Formula & Space group & System & Method & Remark & Result \\
\hline
CH3CH2I* dissociation to CH2CH2I* and H* on the Rh(111) surface with 1.9 preadsorbed EtCp ligands per nm² & - & 1.57 nm² cell & rev-vdW-DF2 & this method missed its lab check on clean surfaces' barriers; the barrier may be too high, as the path starts above the reactants' lowest state; only an estimate, as no saddle converged; a reactant or product has no intact minimum; further bonds break past the saddle & activation barrier from the adsorbed reactant 0.99 eV \\
gaseous BMe & - & name: methylboron & G0W0@ωB97X-D3(BJ)//ωB97X-D3(BJ) & - & binding energy of occupied level 1 (counted from the highest, with levels of like energy grouped) 8.9 eV; binding energy of occupied level 2 (counted from the highest, with levels of like energy grouped) 15.4 eV; binding energy of occupied level 3 (counted from the highest, with levels of like energy grouped) 15.5 eV \\
ZrSiO4 & I41/amd & fluorine on the oxygen site complexed with fluorine on the oxygen site, charge +1, spin 1/2, about C2 symmetry, nucleus: Zr with 6 O at 2.14 to 2.33 Å and 2 F at 2.32 Å, with the most spin & hybrid DFT (HSE06) & hardly checked against measurements for such a metal; this charge is never the stable one; much of the isotropic part may be the PAW potential's error; the isotropic part is numerically unsure by about 3 MHz; the orbital term is left out, and may be large; the isotropic part lacks core polarization & principal ⁹¹Zr hyperfine value (smallest in size) 134 MHz; principal ⁹¹Zr hyperfine value (middle in size) 147 MHz; principal ⁹¹Zr hyperfine value (largest in size) 222 MHz \\
CNH2 on Al/Ru-terminated RuAl(110) & - & - & rev-vdW-DF2 & - & net Bader charge on the adsorbate -0.40 e; work function change on adsorption (one adsorbate per 1.01 nm²) -0.74 eV; highest harmonic wavenumber of the adsorbate 3510 cm-1 \\
tetragonal (P42/nmc) ZrO2 with Gd on 12.5% of the cation sites and compensating vacancies on 3.12% of the O sites & - & clamped to the polar phase's (001) plane at +2% biaxial strain, in its own lowest orientation, one quasi-random Zr28Gd4O62 cell & r2SCAN+rVV10 & this method missed its lab check; the tetragonal cell is distorted, and is tetragonal only on average & mean static permittivity (at fixed strain) 26.2; static permittivity normal to the film (at fixed strain, with its fourfold axis in the film's plane) 29.5; lowest principal static permittivity (at fixed strain) 20.2; middle principal static permittivity (at fixed strain) 26.6; highest principal static permittivity (at fixed strain) 31.7 \\
SrTiO3/SrHfO3 superlattice (perovskite structure, (110) orientation) & - & 2 and 2 cation planes in turn, stress-free, space group Pc & r2SCAN+rVV10 & not checked against measurements & largest displacement of O from its ideal site 0.41 Å \\
TiTaN2 & I41/amd & H bound to the Ta vacancy, H next to 1 N, one Ti atom moved from its own site to a site of Ta & r2SCAN+rVV10 on rescaled r2SCAN geometries & not checked against measurements; the real crystal is probably full of vacancies, unlike this ideal one; the lone vacancy reconstructs, with one Ti atom moved from its own site to a site of Ta & binding energy of interstitial H to the vacancy (positive if they attract, without zero-point energy) 0.99 eV; binding energy of interstitial H to the vacancy (positive if they attract, with zero-point energy from r2SCAN) 0.97 eV \\
a-In–Ga–Zn–O with cation ratio In:Ga:Zn = 2:3:1 & - & O atom (bonded to 3 In and 1 Zn at 1.96 to 2.20 Å), defect-free, quenched sample 7 & HSE06 on r2SCAN geometries & such values missed their lab check; a learned potential made the glass & quadrupole coupling C_Q of ¹⁷O -2.65 MHz \\
hydroxylated monoclinic HfO2(-111), with 2.3 terminal OH and 2.3 bridging OH per nm² & - & band of the umbrella of CH3 bonded to C (mixed with the bend of CH bonded to two C and Ru; C-C stretch of CH bonded to two C and Ru; one mode per cell) at the reacting site after the step O-H* + Ru(EtCp)(dmpd) → O-Ru(EtCp)* + Hdmpd (dmpd = 2,4-dimethylpentadienyl), 1.3 nm² cell & DFT (PBEsol) & such values missed their lab check in r2SCAN+rVV10; the product may have lower forms & harmonic wavenumber 1333 cm-1 \\
GaN & - & fluorine in an interstitial position complexed with lithium on the gallium site, net spin 0 μB at charge +1 and 1 μB at charge 0 & HISS & the same atoms are lower as another defect; the spin is unsure; may be a broken-symmetry spin state; such values missed their lab check & emission width at 0 K (electron capture at charge +1) 0.45 eV \\
Ge(100)-(2×1) with one OH and one H on each dimer (OH all on the same side of the row) and adsorbed N2 & - & coverage 0.78 per nm², intact & rev-vdW-DF2//r2SCAN+rVV10 & not checked against measurements & adsorption energy (negative if bound) -0.14 eV \\
dissociation of adsorbed NbF5 into NbF4* and F* on Si-terminated NbSi2(10-12) bearing 3.3 N(CH3)2 per nm² & - & 1.53 nm² cell & harmonic transition-state theory on rev-vdW-DF2 & this method missed its lab check on clean surfaces' barriers; the surface itself rearranges; an adsorbed state may be short-lived; the search may have missed a lower arrangement of the layer; may be too fast, as any rise to the separated fragments isn't counted & log10 of the forward rate constant in s⁻¹ (200 °C) 12.5; log10 of the forward rate constant in s⁻¹ (300 °C) 12.5; log10 of the forward rate constant in s⁻¹ (400 °C) 12.5 \\
an extra Ca atom in amorphous Ga2O3 & - & Fermi level at mid-gap & r2SCAN+rVV10 on r2SCAN geometries & not checked against measurements; a learned potential made the glass & most stable charge state 2 e \\
near-interface N vacancy with incorporated H in the Si3N4/Si(001) stack & - & 3.7 Å into the amorphous Si3N4 from interface 1 & TASK & one site in one model; one charge is only metastable; the same calculation in HSE06 missed its lab check & transition level above valence band of Si (0/-1) 2.36 eV \\
W & Im-3m & step running along [01-1] that results from misorientation towards (111) on the (211) surface, unreconstructed, one layer high, from the vicinal (855) surface with terraces 11.8 Å wide, for the W atom with 13 neighbours within 3.28 Å & DFT (PBEsol) & - & outward displacement from the bulk site (normal to the vicinal surface) 0.12 Å; mean change in its bond lengths from the bulk -0.5 %; centre of its occupied d states (relative to the Fermi level) -2.79 eV \\
amorphous InGaO_x (In/Ga = 1/5) & - & Ga atom (bonded to 5 O; 3.89 Å from the defect) at interstitial H (charge +1; as a hydroxyl; nearest metals Ga at 2.3 Å, In at 2.4 Å, Ga at 2.5 Å, In at 2.7 Å and Ga at 2.8 Å) & LAK on r2SCAN geometries & such values missed their lab check; a learned potential made the glass; the sign means little, as η is near 1 & quadrupole coupling C_Q of ⁷¹Ga -9.5 MHz \\
HfSiO4 & I41/amd & P on Si's site next to Si on Hf's site, in its lowest form at each charge & hybrid DFT (HSE06) & the supercell may bias an open shell's anisotropy; not checked against measurements & change in formation energy at a hydrostatic volume change of -1.5% (charge 0) -51 meV; change in formation energy at a hydrostatic volume change of +1.5% (charge 0) 3 meV; change in formation energy at +2% biaxial strain in the (001) plane (charge 0) -73 meV; change in formation energy at -1% strain under uniaxial stress along [100] in the most favourable orientation (charge 0) -91 meV; change in formation energy at +1% strain under uniaxial stress along [100] in the most favourable orientation (charge 0) -43 meV \\
Hf substituting for Si near the interface of orthorhombic-phase Hf0.5Zr0.5O2(100) on amorphous SiO2 & - & 1.0 Å into the amorphous SiO2 from interface 2, at a site bonded to 5 O & hybrid DFT (HSE06) & one site in one model; a metastable level; this method missed its lab check & vertical level above valence band of orthorhombic Hf0.5Zr0.5O2 (charge +1 to 0) 3.21 eV; relaxation energy after the vertical transition (charge +1 to 0) 1.93 eV; vertical level above valence band of orthorhombic Hf0.5Zr0.5O2 (charge 0 to +1) -0.05 eV; relaxation energy after the vertical transition (charge 0 to +1) 1.33 eV; mass-weighted displacement ΔQ between the charge states (+1/0) 4.2 amu^½ Å \\
RuCl4(ads) on C2H5-precovered Ru(0001) with a C2H5 areal density of 4.9 × 10^14 cm⁻² & - & 1.02 nm² cell & optB88-vdW//rev-vdW-DF2 & the same calculation in rev-vdW-DF2 missed its lab check on clean surfaces; the layer rearranges into a higher form than its reference, and a lower one may exist; it may split as it lands; the layer has a lower arrangement that the search missed; the search may have missed a lower arrangement of the layer & change in adsorption energy from the clean surface (positive if weaker) 1.78 eV \\
ordered Hf0.5Zr0.5O2 & Pc & tantalum on the hafnium site complexed with gallium on the hafnium site, polar orthorhombic phase, Hf and Zr in alternate (001) planes, charge +1, spin 1/2, about C1 symmetry, nucleus: Hf with 7 O at 2.03 to 2.37 Å, 2.37 Å from the atom with the most spin & PBEsol on HSE06 geometries & a lower, rearranged state exists & net spin on the atom (in its Voronoi cell) -0.007 electrons \\
zinc-blende Si0.5Ge0.5 & F-43m & vacant silicon site complexed with tin on the germanium site, an ordered alloy, charge +1, spin 1/2, about Cs symmetry, nucleus: Si with 4 Ge at 2.40 Å, 6.09 Å from the atom with the most spin, mean of 2 alike & PBEsol on HSE06 geometries & sensitive to the k-mesh; the isotropic part lacks core polarization & isotropic ²⁹Si hyperfine coupling a -6.63 MHz; axial ²⁹Si hyperfine coupling b (A∥ = a + 2b) -1.61 MHz \\
amorphous SiO2 with 4.1 OH per nm² & - & band of the symmetric C-H stretch of CH2 bonded to two C (2 modes per cell) at the reacting site after the step O-H* + SiMe3(NC4H8) → O-SiMe2(NC4H8)* + CH4, 1.5 nm² cell & r2SCAN+rVV10 & one small patch, and a learned potential made the glass; the product may have lower forms & mean length of the stretching bonds 1.095 Å; Cartesian force constant between the bond's two atoms (along the bond) 29.4 eV/Å² \\
F/Si(110) at a coverage of one F on every top-layer Si atom & - & etch step (*Si)SiF3 + H2O(g) → *SiH + SiF3(OH)(g) (H2O breaking the last Si-Si back bond; once the site has reacted with 2 F2), 1.25 nm² cell & rev-vdW-DF2//r2SCAN+rVV10 & not checked against measurements & adsorption energy before reaction (negative if bound) -0.20 eV \\
amorphous InGaO_x (In/Ga = 3/1) & - & O atom (neighbours In at 2.10 Å (which has 4 O), In at 2.17 Å (4 O), In at 2.18 Å (6 O), In at 2.25 Å (7 O); 2.7 Å from the defect) at an O vacancy (charge 0; the missing O was bonded to 4 In; nearest metals In at 1.7 Å, In at 2.2 Å, In at 2.4 Å, In at 2.8 Å and In at 3.3 Å), 1 eV broadening, energy scale calibrated to ZnO's measured peak & r2SCAN with half a core hole & not checked against measurements; a learned potential made the glass; it may ionize in a larger cell & peak cross-section of the O K-edge absorption (1st of 3 peaks) 1.11 Mb; peak cross-section of the O K-edge absorption (2nd of 3 peaks) 0.94 Mb; peak cross-section of the O K-edge absorption (3rd of 3 peaks) 0.85 Mb \\